Calculated properties

hybrid DFT (HSE06) predicts that a molybdenum-for-boron substitution in cubic BAs (space group F-43m, cubic) (q = +1, spin state 2S = 2) (remark: from a small supercell, whose images affect the defect strongly) has a Mo–As distance to the 4 nearest As neighbors of 2.36 angstrom and a force constant k of the Mo–As stretch (4 nearest As atoms) of 15.7 eV/Å².
hybrid DFT (HSE06) predicts that a molybdenum-for-aluminum substitution in AlAs (q = +1, spin state 2S = 2) has a Mo–As distance to the 4 nearest As neighbors of 2.48 angstrom and a force constant k of the Mo–As stretch (4 nearest As atoms) of 8.4 eV/Å².